compound & symmetry & theory & elastic constant C33 [GPa] & elastic constant C44 [GPa] & Poisson's ratio (Hill average) & longitudinal speed of sound in a polycrystal [km/s] & transverse speed of sound in a polycrystal [km/s] & elastic Debye temperature [K] \\
\hline
CaIr2SiPb & I4mm & HSE12s & 129.2 & 54.63 & 0.247 & 4.112 & 2.383 & 292.2 \\
Ti2CuNi3Al2 & P-4m2 & PBEsol & 220.2 & 103.8 & 0.326 & 6.398 & 3.252 & 466.6 \\